With r2SCAN shifted to the HSE06 gap, we obtain for Mg2InVO6 in R3 an absorption threshold for vertical transitions at α = 1 μm⁻¹ of 3.35 eV, a calculated blueshift of the absorption onset from the bandgap of 0.06 eV, an absorption threshold for vertical transitions at α = 10 μm⁻¹ of 3.64 eV, a linear absorption coefficient (direct transitions, 589 nm) of 0.00 per μm and a photovoltaic efficiency limit of a 0.5 μm film from direct optical transitions of 1.9 %. With r2SCAN shifted to the HSE06 gap, we obtain for sodium samarium terbium sulfide (Na3SmTb2S6) in C2/m (remark: 4f levels left out) an absorption threshold for vertical transitions at α = 1 μm⁻¹ of 3.89 eV, a calculated blueshift of the absorption onset from the bandgap of 0.74 eV, an absorption threshold for vertical transitions at α = 10 μm⁻¹ of 3.95 eV, a linear absorption coefficient (direct transitions, 589 nm) of 0.00 per μm and a photovoltaic efficiency limit of a 0.5 μm film from direct optical transitions of 0.1 %. Calculations on AcIBrF in R3m with r2SCAN shifted to the HSE06 gap + spin-orbit coupling yield an absorption threshold for vertical transitions at α = 1 μm⁻¹ of 4.30 eV, a calculated blueshift of the absorption onset from the bandgap of 0.08 eV, an absorption threshold for vertical transitions at α = 10 μm⁻¹ of 5.42 eV, a linear absorption coefficient (direct transitions, 589 nm) of 0.00 per μm and a photovoltaic efficiency limit of a 0.5 μm film from direct optical transitions of 0.0 %. With r2SCAN shifted to the HSE06 gap, we obtain for CuSe3O9 in Cc an absorption threshold for vertical transitions at α = 1 μm⁻¹ of 3.93 eV, a calculated blueshift of the absorption onset from the bandgap of 0.14 eV, an absorption threshold for vertical transitions at α = 10 μm⁻¹ of 4.98 eV, a linear absorption coefficient (direct transitions, 589 nm) of 0.00 per μm and a photovoltaic efficiency limit of a 0.5 μm film from direct optical transitions of 0.1 %. With r2SCAN+rVV10 shifted to the HSE06 gap, we obtain for C8H13I2NO in P2_1 an absorption threshold for vertical transitions at α = 1 μm⁻¹ of 3.54 eV, a calculated blueshift of the absorption onset from the bandgap of 0.01 eV, an absorption threshold for vertical transitions at α = 10 μm⁻¹ of 4.23 eV, a linear absorption coefficient (direct transitions, 589 nm) of 0.00 per μm and a photovoltaic efficiency limit of a 0.5 μm film from direct optical transitions of 1.1 %. With r2SCAN shifted to the HSE06 gap, we obtain for europium tin fluoride (EuSnF7) in P2_1 an absorption threshold for vertical transitions at α = 1 μm⁻¹ of 5.05 eV, a calculated blueshift of the absorption onset from the bandgap of 0.01 eV, an absorption threshold for vertical transitions at α = 10 μm⁻¹ of 10.75 eV, a linear absorption coefficient (direct transitions, 589 nm) of 0.00 per μm and a photovoltaic efficiency limit of a 0.5 μm film from direct optical transitions of 0.0 %. With r2SCAN+rVV10 shifted to the HSE06 gap, we obtain for AgAlBr2Cl2 in P1 an absorption threshold for vertical transitions at α = 1 μm⁻¹ of 4.97 eV, a calculated blueshift of the absorption onset from the bandgap of 0.26 eV, an absorption threshold for vertical transitions at α = 10 μm⁻¹ of 5.99 eV, a linear absorption coefficient (direct transitions, 589 nm) of 0.00 per μm and a photovoltaic efficiency limit of a 0.5 μm film from direct optical transitions of 0.0 %. With r2SCAN+rVV10 shifted to the HSE06 gap, we obtain for rubidium chloride (RbCl3) in Pnma an absorption threshold for vertical transitions at α = 1 μm⁻¹ of 4.04 eV, a calculated blueshift of the absorption onset from the bandgap of 0.08 eV, an absorption threshold for vertical transitions at α = 10 μm⁻¹ of 4.37 eV, a linear absorption coefficient (direct transitions, 589 nm) of 0.00 per μm and a photovoltaic efficiency limit of a 0.5 μm film from direct optical transitions of 0.0 %.